With r2SCAN meta-GGA, we obtain for GaAgMg (P-6m2) a main component Vzz of the EFG tensor at Mg of -0.10 ×10²¹ V/m², a quadrupole asymmetry parameter for magnesium of 0.00, a Mg NQCC (absolute value) of 0.499 MHz, a maximum magnesium nuclear quadrupole resonance (NQR) frequency of 0.150 MHz, a main component Vzz of the EFG tensor at Ag of 7.21 ×10²¹ V/m² and a quadrupole asymmetry parameter for silver of 0.00.

Calculations on FrAgO (I4/mmm) with r2SCAN+rVV10 yield a main component Vzz of the EFG tensor at Fr of -23.8 ×10²¹ V/m², a quadrupole asymmetry parameter for francium of 0.86, a main component Vzz of the EFG tensor at Ag of -23.4 ×10²¹ V/m², a quadrupole asymmetry parameter for silver of 0.14, a main component Vzz of the EFG tensor at O of -8.84 ×10²¹ V/m² and a quadrupole asymmetry parameter for oxygen of 0.15.

Calculations on Cu6TlO8I (Fm-3m) with r2SCAN meta-GGA yield a main component Vzz of the EFG tensor at Tl of 0.00 ×10²¹ V/m², a main component Vzz of the EFG tensor at Cu of -6.84 ×10²¹ V/m², a quadrupole asymmetry parameter for copper of 0.14, a Cu NQCC (absolute value) of 36.4 MHz, a maximum copper nuclear quadrupole resonance (NQR) frequency of 18.3 MHz and a main component Vzz of the EFG tensor at I of 0.00 ×10²¹ V/m².

With r2SCAN meta-GGA, we obtain for GaPdCa (P-62m) a main component Vzz of the EFG tensor at Ca of -1.27 ×10²¹ V/m², a quadrupole asymmetry parameter for calcium of 0.92, a Ca NQCC (absolute value) of 1.25 MHz, a maximum calcium nuclear quadrupole resonance (NQR) frequency of 0.243 MHz, a main component Vzz of the EFG tensor at Ga of -2.60 ×10²¹ V/m² and a quadrupole asymmetry parameter for gallium of 0.94.

With r2SCAN meta-GGA, we obtain for Zr4TaIn3 (I4/mmm) a main component Vzz of the EFG tensor at Zr of -5.83 ×10²¹ V/m², a quadrupole asymmetry parameter for zirconium of 0.26, a Zr NQCC (absolute value) of 24.8 MHz, a maximum zirconium nuclear quadrupole resonance (NQR) frequency of 7.34 MHz, a main component Vzz of the EFG tensor at Ta of 11.2 ×10²¹ V/m² and a quadrupole asymmetry parameter for tantalum of 0.00.

Calculations on ZnCa2Si3 (Imm2) with r2SCAN meta-GGA yield a main component Vzz of the EFG tensor at Zn of 5.42 ×10²¹ V/m², a quadrupole asymmetry parameter for zinc of 0.16, a Zn NQCC (absolute value) of 16.0 MHz and a maximum zinc nuclear quadrupole resonance (NQR) frequency of 4.77 MHz.

With r2SCAN+rVV10, we obtain for EuNaFr2I6 (Fm-3m) a main component Vzz of the EFG tensor at Fr of -0.62 ×10²¹ V/m², a quadrupole asymmetry parameter for francium of 0.00, a main component Vzz of the EFG tensor at Na of 0.02 ×10²¹ V/m², a main component Vzz of the EFG tensor at I of 11.3 ×10²¹ V/m², a quadrupole asymmetry parameter for iodine of 0.20 and an I NQCC (absolute value) of 188 MHz.

With r2SCAN meta-GGA, we obtain for NdBaNaGe3O9 (P212121) a main component Vzz of the EFG tensor at Na of -0.96 ×10²¹ V/m², a quadrupole asymmetry parameter for sodium of 0.77, a Na NQCC (absolute value) of 2.40 MHz, a maximum sodium nuclear quadrupole resonance (NQR) frequency of 1.31 MHz, a main component Vzz of the EFG tensor at Ba of -11.5 ×10²¹ V/m² and a quadrupole asymmetry parameter for barium of 0.64.

With r2SCAN meta-GGA, we obtain for Pd5Mg4Na (P4/mmm) a main component Vzz of the EFG tensor at Na of -1.19 ×10²¹ V/m², a quadrupole asymmetry parameter for sodium of 0.00, a Na NQCC (absolute value) of 3.00 MHz and a maximum sodium nuclear quadrupole resonance (NQR) frequency of 1.50 MHz.

Calculations on AuLaOSe (Cmme) with r2SCAN meta-GGA yield a main component Vzz of the EFG tensor at La of 10.5 ×10²¹ V/m², a quadrupole asymmetry parameter for lanthanum of 0.53, a La NQCC (absolute value) of 52.4 MHz, a maximum lanthanum nuclear quadrupole resonance (NQR) frequency of 10.9 MHz, a main component Vzz of the EFG tensor at O of 0.31 ×10²¹ V/m² and a quadrupole asymmetry parameter for oxygen of 0.62.

With r2SCAN meta-GGA, we obtain for AgCa3Si3 (C2/m) a main component Vzz of the EFG tensor at Ag of 8.61 ×10²¹ V/m² and a quadrupole asymmetry parameter for silver of 0.25.

Calculations on Np3CrRb3Se8 (R-3m) with r2SCAN+rVV10 yield a main component Vzz of the EFG tensor at Rb of -6.11 ×10²¹ V/m², a quadrupole asymmetry parameter for rubidium of 0.21, a Rb NQCC (absolute value) of 19.7 MHz, a maximum rubidium nuclear quadrupole resonance (NQR) frequency of 9.93 MHz, a main component Vzz of the EFG tensor at Cr of -0.97 ×10²¹ V/m² and a quadrupole asymmetry parameter for chromium of 0.00.